DFT results

compound & system & method & remark & result \\
\hline
gas-phase dissociative ionization e⁻ + Ir(EtCp)(C2H4)2 → Ir(EtCp)(C2H4) + C2H4⁺ + 2 e⁻ & - & ωB97M-V//ωB97X-D3(BJ) & not checked against measurements & thermodynamic threshold energy at 0 K 12.30 eV \\
one Re atom on free-standing monolayer 1H-MoS2 with two neighbouring S vacancies in the upper face & - & rev-vdW-DF2 on r2SCAN+rVV10 geometries & the same calculation in r2SCAN+rVV10 missed its lab check; a second code binds it more weakly & transition-state energy relative to the isolated atom, for passage through the sheet -1.94 eV \\
isolated neutral Al–Pd atom pair & lowest state identified, spin-unrestricted SCF & scalar-relativistic r2SCAN & - & total spin squared ⟨S²⟩ at an interatomic distance of 1.8 Å 0.76; total spin squared ⟨S²⟩ at an interatomic distance of 2 Å 0.76 \\
gas-phase diatomic RuH dissociating to Ru + H & - & B2GP-PLYP-D3(BJ)//ωB97X-D3(BJ) & not checked against measurements; an atom's spin-orbit lowering may be too small & bond strength (BDE, 0 K) 2.53 eV \\